| compound | symmetry | method | Re ε_r at 633 nm wavelength | imaginary permittivity ε″ at 633 nm |
|---|---|---|---|---|
| Mg₃Ni₂CuIn₃ | P6̄2m, #189 | r²SCAN | -0.04 | 23 |
| BaCoAl₆ | P4/mmm, #123 | r²SCAN | 4.1 | 21 |
| Ta2P5 | Pnma | r²SCAN | 16 | 14 |
| La₆Ga₂N | C2/m, #12 | r²SCAN | -3.3 | 18 |